Calculated properties

Within DFT-r2SCAN, Ca3Co2Sn7 (Cmmm) is found to have a G-modulus of 19 GPa and a Young's modulus E of 52 GPa.

CuGe64 (R-3m) was studied in DFT-PBEsol, where its G-modulus equals 41 GPa and its Young's modulus E equals 101 GPa.

Within r2SCAN+rVV10, huanghoite (BaCe(CO3)2F) is found to have a G-modulus of 40 GPa and a Young's modulus E of 103 GPa.

Sc3Ir4Zn (P4/mmm) was studied in DFT (LDA), where its G-modulus equals 90 GPa and its Young's modulus E equals 236 GPa.

DyWB4 (Pbam) was studied in r2SCAN+rVV10, where its G-modulus equals 212 GPa and its Young's modulus E equals 488 GPa.

La4PtSe3 (Cmmm) was studied in r2SCAN+rVV10, where its G-modulus equals 32 GPa and its Young's modulus E equals 84 GPa.

Within r2SCAN+rVV10, Tl2GeTeO6 (R3) is found to have a G-modulus of 29 GPa and a Young's modulus E of 70 GPa.

Within DFT-r2SCAN, KHoO2 (R-3m) is found to have a G-modulus of 57 GPa and a Young's modulus E of 143 GPa.